First-principles data

Compound; Symmetry; Method; Remark; Result; experimental value
WFe3P2; Pmn21; DFT (r2SCAN); -; "max. atomic moment 2.78 Bohr magnetons; μ0M 0.00 T; absolute DOS spin polarization at EF 0.00 %; energy of the lowest non-ferromagnetic order relative to the ferromagnetic state -12 meV per magnetic atom"; -
ruthenium oxide; Pbcn; DFT (r2SCAN); -; "max. atomic moment 0.78 Bohr magnetons; μ0M 0.00 T; absolute DOS spin polarization at EF 0.00 %; energy of the lowest non-ferromagnetic order relative to the ferromagnetic state -65 meV per magnetic atom"; -
NiCr3O6; Pc; r2SCAN+U; -; "max. atomic moment 2.30 Bohr magnetons; μ0M 0.00 T; absolute DOS spin polarization at EF 0.00 %; energy of the lowest non-ferromagnetic order relative to the ferromagnetic state -8 meV per magnetic atom"; -
AuCrF7; P21; r2SCAN+U+rVV10; the magnetic order is undecided; "max. atomic moment 1.54 Bohr magnetons; μ0M 0.19 T; energy of the lowest non-ferromagnetic order relative to the ferromagnetic state 0.0 meV per magnetic atom"; -
Li3Cr4O8; P1; r2SCAN+U; -; "max. atomic moment 2.39 Bohr magnetons; μ0M 0.42 T; energy of the lowest non-ferromagnetic order relative to the ferromagnetic state -24 meV per magnetic atom"; -
NiTiTe4; P2/m; r2SCAN+rVV10; -; "max. atomic moment 0.74 Bohr magnetons; μ0M 0.00 T; absolute DOS spin polarization at EF 0.00 %; energy of the lowest non-ferromagnetic order relative to the ferromagnetic state -26 meV per magnetic atom"; -
V2NiH6; I4/mmm; DFT (r2SCAN); -; "max. atomic moment 1.31 Bohr magnetons; μ0M 0.00 T; absolute DOS spin polarization at EF 0.00 %; energy of the lowest non-ferromagnetic order relative to the ferromagnetic state -225 meV per magnetic atom"; -
CoMnFeCrN4; I-4; DFT (r2SCAN); -; max. atomic moment 3.21 Bohr magnetons; -
NiIn2O5; P-1; r2SCAN+U; the magnetic order is undecided; "max. atomic moment 1.16 Bohr magnetons; μ0M 0.12 T; energy of the lowest non-ferromagnetic order relative to the ferromagnetic state 1 meV per magnetic atom"; -
lanthanum monofluoride; P-3m1; DFT (r2SCAN); -; "max. atomic moment 0.26 Bohr magnetons; μ0M 0.00 T; energy of the lowest non-ferromagnetic order relative to the ferromagnetic state -74 meV per magnetic atom"; -
V2GaSn; Fm-3m; DFT (r2SCAN); -; "max. atomic moment 2.50 Bohr magnetons; μ0M 0.00 T; absolute DOS spin polarization at EF 0.00 %; energy of the lowest non-ferromagnetic order relative to the ferromagnetic state -216 meV per magnetic atom"; -
K4LiSn2N3; P212121; DFT (r2SCAN); -; "max. atomic moment 0.32 Bohr magnetons; μ0M 0.00 T"; -
ferrous sulfide; Pnma; r2SCAN+rVV10; -; "max. atomic moment 3.10 Bohr magnetons; μ0M 0.00 T; absolute DOS spin polarization at EF 0.00 %; energy of the lowest non-ferromagnetic order relative to the ferromagnetic state -203.9 meV per magnetic atom"; FeS (hexagonal): ordered moment 4 μB (for Fe, neutron diffraction)
Li4Ni3Pd3Nb2O16; P1; r2SCAN+U; -; "max. atomic moment 1.68 Bohr magnetons; μ0M 0.00 T; energy of the lowest non-ferromagnetic order relative to the ferromagnetic state -1 meV per magnetic atom"; -
Mn3Al2; R3; DFT (r2SCAN); -; "max. atomic moment 3.56 Bohr magnetons; μ0M 0.00 T; absolute DOS spin polarization at EF 0.00 %; energy of the lowest non-ferromagnetic order relative to the ferromagnetic state -101 meV per magnetic atom"; -
Na5MnOF5; R3m; r2SCAN+U; -; "max. atomic moment 3.98 Bohr magnetons; μ0M 0.00 T; energy of the lowest non-ferromagnetic order relative to the ferromagnetic state -128 meV per magnetic atom"; -
ScNb3Mn4Be4; P-4m2; DFT (r2SCAN); -; "max. atomic moment 2.49 Bohr magnetons; μ0M 0.00 T; absolute DOS spin polarization at EF 0.00 %; energy of the lowest non-ferromagnetic order relative to the ferromagnetic state -205.4 meV per magnetic atom"; -
LiFeSe2; P42/mcm; r2SCAN+rVV10; -; "max. atomic moment 3.43 Bohr magnetons; μ0M 0.00 T; energy of the lowest non-ferromagnetic order relative to the ferromagnetic state -380 meV per magnetic atom"; -
V5Ru2Pt3; P2/m; DFT (r2SCAN); -; "max. atomic moment 1.47 Bohr magnetons; μ0M 0.00 T; absolute DOS spin polarization at EF 10 %; energy of the lowest non-ferromagnetic order relative to the ferromagnetic state -87 meV per magnetic atom"; -
RuReO4; P21; DFT (r2SCAN); -; "max. atomic moment 0.25 Bohr magnetons; μ0M 0.00 T; absolute DOS spin polarization at EF 0.00 %; energy of the lowest non-ferromagnetic order relative to the ferromagnetic state -15 meV per magnetic atom"; -
NbVS3; P-3c1; r2SCAN+rVV10; -; "max. atomic moment 1.78 Bohr magnetons; μ0M 0.00 T; energy of the lowest non-ferromagnetic order relative to the ferromagnetic state -118 meV per magnetic atom"; -
Ti4CoPd11; Amm2; DFT-PBEsol; -; "max. atomic moment 0.58 Bohr magnetons; μ0M 0.02 T; absolute DOS spin polarization at EF 66 %; energy of the lowest non-ferromagnetic order relative to the ferromagnetic state 4 meV per magnetic atom"; -
ZrTiVO6; Pca21; r2SCAN+U; the magnetic order is undecided; max. atomic moment 0.77 Bohr magnetons; -
NbMn4P2; P42/mnm; DFT (r2SCAN); -; "max. atomic moment 2.11 Bohr magnetons; μ0M 0.00 T; absolute DOS spin polarization at EF 0.00 %; energy of the lowest non-ferromagnetic order relative to the ferromagnetic state -71 meV per magnetic atom"; -